Simulation summary

r²SCAN predicts that MgRh3B2 (P6/mmm) has a rigidity modulus of 104 GPa, a modulus of elasticity in tension of 270 GPa, a Poisson coefficient of 0.29, a ρ of 7.86 g/cm^3, a bulk modulus B of 217 GPa and a Ranganathan–Ostoja-Starzewski anisotropy index of 0.29.